Simulation summary

gaseous WF(NH2)⁻, anion of: amidofluorotungsten; ωB97M-V//ωB97X-D3(BJ); ground-state spin multiplicity: 4